Computed values

optB88-vdW//r²SCAN+rVV10 predicts that the reaction O-H* + SiH3Cl → O-SiH3* + HCl on amorphous HfO2 with 6.7 OH per nm² (1.19 nm² cell) (remark: not checked against measurements; one patch of a glass that a learned potential made) has an overall reaction energy, separated reactants to separated products (annealed surface) of -0.33 eV.